According to DFT (PBEsol), layered perovskite neodymium dititanate has a f-electron excitation energy to the unoccupied bands in the Hubbard-I approximation of 6.6 eV.